MgO (Fm-3m) was studied in r2SCAN+D3(BJ), where its formation enthalpy equals -3.04 eV/atom. Measurements on MgO (Fm-3m) find a formation enthalpy of -601.7 kJ/mol (NaCl type, 298 K). Within MS2, magnesium germanium phosphide (Pna2₁) (remark: doubtful: it includes the strain energy of another functional's geometry) is found to have a formation enthalpy of -0.38 eV/atom. Within PET-OMat-S (machine-learned potential), PdNiSi₂ (P4mm) is found to have a formation enthalpy of -0.43 eV/atom. Within SevenNet-l3i5 (machine-learned potential), YAlGa4N6 (Cm) is found to have a formation enthalpy of -0.79 eV/atom. HfMoN (Pm) was studied in r2SCAN meta-GGA, where its formation enthalpy equals -0.94 eV/atom. Within rev-vdW-DF2, rhenium ditelluride (P6₃/mmc) is found to have a formation enthalpy of 0.21 eV/atom. Within GGA-PBE, TaNb₄N₅ (P6̄m2) (remark: doubtful: it includes the strain energy of another functional's geometry) is found to have a formation enthalpy of -1.16 eV/atom. Within PBE+U, MgCr₃Ni₄O₁₂ (Im3̄) is found to have a formation enthalpy of -1.43 eV/atom. YMn₃Nb₃Ge₆ (P6mm) was studied in r2SCAN meta-GGA (remark: doubtful: it includes the strain energy of another functional's geometry), where its formation enthalpy equals -0.32 eV/atom. PbHgTe₂ (P3m1) was studied in r2SCAN meta-GGA, where its formation enthalpy equals -0.22 eV/atom. Within vdW-DF-cx, Pd2Co2GeSi3 (Pm) (remark: doubtful: it includes the strain energy of another functional's geometry) is found to have a formation enthalpy of -0.51 eV/atom. La₂ScAlO₆ (P4/mmm) was studied in r2SCAN meta-GGA, where its formation enthalpy equals -3.67 eV/atom. ScGa₂AlN₄ (Pm) was studied in PET-OMAD-S (machine-learned potential), where its formation enthalpy equals -1.07 eV/atom. InGaTe₂ (P4/mmm) was studied in r2SCAN+D3(BJ), where its formation enthalpy equals -0.30 eV/atom. TaNbVN₃ (P6̄m2) (ordered, space group P6̄m2, 14% unlike pairs) was studied in PET-OMat-S (machine-learned potential), where its formation enthalpy equals -1.14 eV/atom. SnPtS₄ (P3̄m1) was studied in r2SCAN+rVV10, where its formation enthalpy equals -0.55 eV/atom. Within PET-MAD-S 1.6 (machine-learned potential), VAl5 (R-3c) is found to have a formation enthalpy of -0.16 eV/atom. CsRbOs₄O₁₂ (I4̄m2) was studied in MACE-MPA-0 (machine-learned potential) (remark: doubtful), where its formation enthalpy equals -1.38 eV/atom. Lu4Se3S (Pm-3m) was studied in PET-OMat-S (machine-learned potential), where its formation enthalpy equals -1.63 eV/atom. In2GaN3 (Cm) was studied in DFT-LDA (remark: doubtful: it includes the strain energy of another functional's geometry), where its formation enthalpy equals -0.31 eV/atom. Li₂Co₃Ni₃C₂ (P4̄m2) was studied in PET-OMat-S (machine-learned potential), where its formation enthalpy equals -0.03 eV/atom. Within GGA-PBE, Y₄CoPt₆Ga₆ (Im3̄m) is found to have a formation enthalpy of -0.92 eV/atom. Within PET-MAD-S 1.6 (machine-learned potential), Hf₄C₃N (Pm3̄m) is found to have a formation enthalpy of -1.38 eV/atom. Within r2SCAN meta-GGA, AlBN₂ (P3m1) is found to have a formation enthalpy of -1.15 eV/atom.